First-principles data

[r2SCAN + spin-orbit coupling + Boltzmann transport with a constant mean free path] BaAu5 (space group P6/mmm), r2SCAN structure (remark: not checked against measurements): orbital magnetoresistance with the field perpendicular to the current (three-axis average, field × mean free path = 100 T nm) = 3.0 %, orbital magnetoresistance with the field perpendicular to the current (three-axis average, field × mean free path = 1000 T nm) = 73 %, orbital Δρ/ρ (B ∥ I, three-axis average, Bℓ = 100 T nm) = 1.5 %, orbital Δρ/ρ (B ∥ I, three-axis average, Bℓ = 1000 T nm) = 29 %
[r2SCAN + Boltzmann transport with a constant mean free path] hexagonal LuCd2 (space group P6/mmm, hexagonal), r2SCAN lattice parameters and atomic positions (remark: not checked against measurements; the lattice has imaginary phonons at 295 K in one or more functionals): orbital magnetoresistance with the field perpendicular to the current (three-axis average, field × mean free path = 100 T nm) = 0.80 %, orbital magnetoresistance with the field perpendicular to the current (three-axis average, field × mean free path = 1000 T nm) = 22 %, orbital Δρ/ρ (B ∥ I, three-axis average, Bℓ = 100 T nm) = 0.31 %, orbital Δρ/ρ (B ∥ I, three-axis average, Bℓ = 1000 T nm) = 8.8 %
[r2SCAN + Boltzmann transport with a constant mean free path] LiIr3 (space group Imm2), r2SCAN structure, axes a < c < b (remark: not checked against measurements): orbital magnetoresistance with the field perpendicular to the current (three-axis average, field × mean free path = 100 T nm) = 0.77 %, orbital magnetoresistance with the field perpendicular to the current (three-axis average, field × mean free path = 1000 T nm) = 27 %, orbital Δρ/ρ (B ∥ I, three-axis average, Bℓ = 100 T nm) = 0.22 %, orbital Δρ/ρ (B ∥ I, three-axis average, Bℓ = 1000 T nm) = 6.8 %
[HSE06 + Boltzmann transport with a constant mean free path] LuPtGa (space group Pnma), r2SCAN structure, axes b < a < c (remark: not checked against measurements): orbital magnetoresistance with the field perpendicular to the current (three-axis average, field × mean free path = 100 T nm) = 2.4 %, orbital magnetoresistance with the field perpendicular to the current (three-axis average, field × mean free path = 1000 T nm) = 50 %, orbital Δρ/ρ (B ∥ I, three-axis average, Bℓ = 100 T nm) = 1.1 %, orbital Δρ/ρ (B ∥ I, three-axis average, Bℓ = 1000 T nm) = 18 %
[r2SCAN + Boltzmann transport with a constant mean free path] Pt3Ge (space group I4/mcm), r2SCAN structure (remark: not checked against measurements; the lattice has imaginary phonons at 295 K in one or more functionals): orbital magnetoresistance with the field perpendicular to the current (three-axis average, field × mean free path = 100 T nm) = 3.9 %, orbital magnetoresistance with the field perpendicular to the current (three-axis average, field × mean free path = 1000 T nm) = 150 %, orbital Δρ/ρ (B ∥ I, three-axis average, Bℓ = 100 T nm) = 0.93 %, orbital Δρ/ρ (B ∥ I, three-axis average, Bℓ = 1000 T nm) = 12 %
[r2SCAN + spin-orbit coupling + Boltzmann transport with a constant mean free path] cubic Mg4Rh7As6 (space group Im-3m, cubic), r2SCAN lattice parameters and atomic positions (remark: not checked against measurements): orbital magnetoresistance with the field perpendicular to the current (three-axis average, field × mean free path = 100 T nm) = 2.6 %, orbital magnetoresistance with the field perpendicular to the current (three-axis average, field × mean free path = 1000 T nm) = 53 %, orbital Δρ/ρ (B ∥ I, three-axis average, Bℓ = 100 T nm) = 1.0 %, orbital Δρ/ρ (B ∥ I, three-axis average, Bℓ = 1000 T nm) = 20 %
[r2SCAN + Boltzmann transport with a constant mean free path] orthorhombic La3Sn7 (space group Cmmm, orthorhombic), r²SCAN meta-GGA geometry, axes labelled b, c, a from longest to shortest (remark: not checked against measurements): orbital magnetoresistance with the field perpendicular to the current (three-axis average, field × mean free path = 100 T nm) = 7.4 %, orbital magnetoresistance with the field perpendicular to the current (three-axis average, field × mean free path = 1000 T nm) = 130 %, orbital Δρ/ρ (B ∥ I, three-axis average, Bℓ = 100 T nm) = 3.6 %, orbital Δρ/ρ (B ∥ I, three-axis average, Bℓ = 1000 T nm) = 42 %
[HSE06 + Boltzmann transport with a constant mean free path] orthorhombic Y2Ir3Ge5 (space group Ibam, orthorhombic), relaxed using the r2SCAN functional, c the shortest axis and b the longest (remark: not checked against measurements): orbital magnetoresistance with the field perpendicular to the current (three-axis average, field × mean free path = 100 T nm) = 4.0 %, orbital magnetoresistance with the field perpendicular to the current (three-axis average, field × mean free path = 1000 T nm) = 85 %, orbital Δρ/ρ (B ∥ I, three-axis average, Bℓ = 100 T nm) = 1.9 %, orbital Δρ/ρ (B ∥ I, three-axis average, Bℓ = 1000 T nm) = 23 %
[LAK + Boltzmann transport with a constant mean free path] cubic Y3PbC (space group Pm-3m, cubic), r2SCAN lattice parameters and atomic positions (remark: not checked against measurements): orbital magnetoresistance with the field perpendicular to the current (three-axis average, field × mean free path = 100 T nm) = 0.56 %, orbital magnetoresistance with the field perpendicular to the current (three-axis average, field × mean free path = 1000 T nm) = 18 %, orbital Δρ/ρ (B ∥ I, three-axis average, Bℓ = 100 T nm) = 0.10 %, orbital Δρ/ρ (B ∥ I, three-axis average, Bℓ = 1000 T nm) = 2.1 %
[HSE06 + Boltzmann transport with a constant mean free path] Pd3Te2 (space group Cmcm), r2SCAN structure, axes a < c < b (remark: not checked against measurements): orbital magnetoresistance with the field perpendicular to the current (three-axis average, field × mean free path = 100 T nm) = 2.8 %, orbital magnetoresistance with the field perpendicular to the current (three-axis average, field × mean free path = 1000 T nm) = 62 %, orbital Δρ/ρ (B ∥ I, three-axis average, Bℓ = 100 T nm) = 1.6 %, orbital Δρ/ρ (B ∥ I, three-axis average, Bℓ = 1000 T nm) = 26 %
[r2SCAN + spin-orbit coupling + Boltzmann transport with a constant mean free path] cubic PdAl2 (space group Fm-3m, cubic), r2SCAN lattice parameters and atomic positions (remark: not checked against measurements): orbital magnetoresistance with the field perpendicular to the current (three-axis average, field × mean free path = 100 T nm) = 0.36 %, orbital magnetoresistance with the field perpendicular to the current (three-axis average, field × mean free path = 1000 T nm) = 15 %, orbital Δρ/ρ (B ∥ I, three-axis average, Bℓ = 100 T nm) = 0.20 %, orbital Δρ/ρ (B ∥ I, three-axis average, Bℓ = 1000 T nm) = 8.5 %
[HSE06 + Boltzmann transport with a constant mean free path] CsCl-type ScAu, r2SCAN lattice parameters and atomic positions (remark: not checked against measurements; the lattice has imaginary phonons at 295 K in one or more functionals): orbital magnetoresistance with the field perpendicular to the current (three-axis average, field × mean free path = 100 T nm) = 0.86 %, orbital magnetoresistance with the field perpendicular to the current (three-axis average, field × mean free path = 1000 T nm) = 18 %, orbital Δρ/ρ (B ∥ I, three-axis average, Bℓ = 100 T nm) = 0.18 %, orbital Δρ/ρ (B ∥ I, three-axis average, Bℓ = 1000 T nm) = 3.6 %
[r2SCAN + Boltzmann transport with a constant mean free path] hexagonal Lu5Tl3 (space group P63/mcm, hexagonal), r2SCAN lattice parameters and atomic positions (remark: not checked against measurements): orbital magnetoresistance with the field perpendicular to the current (three-axis average, field × mean free path = 100 T nm) = 4.6 %, orbital magnetoresistance with the field perpendicular to the current (three-axis average, field × mean free path = 1000 T nm) = 110 %, orbital Δρ/ρ (B ∥ I, three-axis average, Bℓ = 100 T nm) = 1.9 %, orbital Δρ/ρ (B ∥ I, three-axis average, Bℓ = 1000 T nm) = 30 %
[r2SCAN + spin-orbit coupling + Boltzmann transport with a constant mean free path] NbIrSi (space group Pnma), r2SCAN structure, axes b < a < c (remark: not checked against measurements): orbital magnetoresistance with the field perpendicular to the current (three-axis average, field × mean free path = 100 T nm) = 1.9 %, orbital magnetoresistance with the field perpendicular to the current (three-axis average, field × mean free path = 1000 T nm) = 76 %, orbital Δρ/ρ (B ∥ I, three-axis average, Bℓ = 100 T nm) = 0.63 %, orbital Δρ/ρ (B ∥ I, three-axis average, Bℓ = 1000 T nm) = 17 %
[PBEsol + Boltzmann transport with a constant mean free path] BaZnGe (space group P63/mmc), r2SCAN structure (remark: not checked against measurements): orbital magnetoresistance with the field perpendicular to the current (three-axis average, field × mean free path = 100 T nm) = 1.5 %, orbital magnetoresistance with the field perpendicular to the current (three-axis average, field × mean free path = 1000 T nm) = 56 %, orbital Δρ/ρ (B ∥ I, three-axis average, Bℓ = 100 T nm) = 0.16 %, orbital Δρ/ρ (B ∥ I, three-axis average, Bℓ = 1000 T nm) = 4.3 %
[HSE06 + Boltzmann transport with a constant mean free path] CuZr2S4 (space group Fd-3m), r2SCAN structure (remark: not checked against measurements): orbital magnetoresistance with the field perpendicular to the current (three-axis average, field × mean free path = 100 T nm) = 0.53 %, orbital magnetoresistance with the field perpendicular to the current (three-axis average, field × mean free path = 1000 T nm) = 18 %, orbital Δρ/ρ (B ∥ I, three-axis average, Bℓ = 100 T nm) = 0.043 %, orbital Δρ/ρ (B ∥ I, three-axis average, Bℓ = 1000 T nm) = 1.1 %